{"compound": "ThNiCu2", "space_group": "R-3m", "method": "r2SCAN", "net transport spin polarization along the majority-spin direction [%]": 0.00, "minimum plasma energy ħω_p over all directions [eV]": 2.50, "largest plasma energy ħω_p along any direction [eV]": 3.08, "resistivity × mean free path (ρλ) [10⁻¹⁶ Ω m²]": 16.5, "resistivity–mean free path product along the most favorable axis [10⁻¹⁶ Ω m²]": 14.8, "ρλ along the worst axis [10⁻¹⁶ Ω m²]": 21.8}
{"compound": "L12 LuAl₃", "method": "r2SCAN", "net transport spin polarization along the majority-spin direction [%]": 0.00, "minimum plasma energy ħω_p over all directions [eV]": 6.31, "largest plasma energy ħω_p along any direction [eV]": 6.31, "resistivity × mean free path (ρλ) [10⁻¹⁶ Ω m²]": 13.4, "resistivity–mean free path product along the most favorable axis [10⁻¹⁶ Ω m²]": 13.4, "ρλ along the worst axis [10⁻¹⁶ Ω m²]": 13.4}